Simulation summary

C12H10Br4 in P-1 / r2SCAN+rVV10 / single-crystal elastic constant C24: 1.0 GPa / single-crystal elastic constant C25: 0.2 GPa / single-crystal elastic constant C26: 2.1 GPa / single-crystal elastic constant C34: -0.9 GPa / single-crystal elastic constant C35: -1.2 GPa / single-crystal elastic constant C36: 0.3 GPa
HoPt4In in F-43m / r²SCAN / single-crystal elastic constant C11: 236 GPa / single-crystal elastic constant C12: 155 GPa / single-crystal elastic constant C44: 78.9 GPa
ZrNiZn4 in Pmma / r²SCAN / single-crystal elastic constant C11: 136 GPa / single-crystal elastic constant C12: 114 GPa / single-crystal elastic constant C13: 109 GPa / single-crystal elastic constant C22: 190 GPa / single-crystal elastic constant C23: 63.0 GPa / single-crystal elastic constant C33: 212 GPa
Ag2Ga4Sr3 in C2/m / r²SCAN / single-crystal elastic constant C11: 75.0 GPa / single-crystal elastic constant C12: 38.8 GPa / single-crystal elastic constant C13: 16.7 GPa / single-crystal elastic constant C22: 84.3 GPa / single-crystal elastic constant C23: 36.6 GPa / single-crystal elastic constant C33: 72.7 GPa
C28H22CuN8O6 in P-1 / r2SCAN+rVV10 / single-crystal elastic constant C44: 8.9 GPa / single-crystal elastic constant C55: 21.1 GPa / single-crystal elastic constant C66: 11.8 GPa / single-crystal elastic constant C14: -4.0 GPa / single-crystal elastic constant C15: -22.8 GPa / single-crystal elastic constant C16: 17.3 GPa
BaLa2Ni9 in R-3m / r²SCAN / single-crystal elastic constant C11: 160 GPa / single-crystal elastic constant C12: 96.0 GPa / single-crystal elastic constant C13: 78.9 GPa / single-crystal elastic constant C33: 183 GPa / single-crystal elastic constant C44: 37.1 GPa / single-crystal elastic constant C14: 9.1 GPa
Se4Sn2Zn in C2 / r2SCAN+rVV10 / single-crystal elastic constant C44: 9.8 GPa / single-crystal elastic constant C55: 12.2 GPa / single-crystal elastic constant C66: 20.9 GPa / single-crystal elastic constant C15: 2.2 GPa / single-crystal elastic constant C25: -2.6 GPa / single-crystal elastic constant C35: 1.0 GPa
CuIn4IrSc2 in Amm2 / r²SCAN / single-crystal elastic constant C11: 122 GPa / single-crystal elastic constant C12: 103 GPa / single-crystal elastic constant C13: 69.5 GPa / single-crystal elastic constant C22: 138 GPa / single-crystal elastic constant C23: 71.5 GPa / single-crystal elastic constant C33: 157 GPa
SrPd2Pt3 in P6/mmm / r²SCAN / single-crystal elastic constant C11: 242 GPa / single-crystal elastic constant C12: 106 GPa / single-crystal elastic constant C13: 108 GPa / single-crystal elastic constant C33: 299 GPa / single-crystal elastic constant C44: 66.6 GPa
LaMgSn in I4/mmm / r²SCAN / single-crystal elastic constant C11: 98.7 GPa / single-crystal elastic constant C12: 46.5 GPa / single-crystal elastic constant C13: 20.2 GPa / single-crystal elastic constant C33: 107 GPa / single-crystal elastic constant C44: 27.4 GPa / single-crystal elastic constant C66: 57.0 GPa
C2OSc8 in C2/m / r²SCAN / single-crystal elastic constant C11: 168 GPa / single-crystal elastic constant C12: 58.9 GPa / single-crystal elastic constant C13: 41.5 GPa / single-crystal elastic constant C22: 170 GPa / single-crystal elastic constant C23: 46.6 GPa / single-crystal elastic constant C33: 169 GPa
CrS2 (chromium disulfide) in Fd-3m / r²SCAN / single-crystal elastic constant C11: 72.4 GPa / single-crystal elastic constant C12: 37.6 GPa / single-crystal elastic constant C44: 20.5 GPa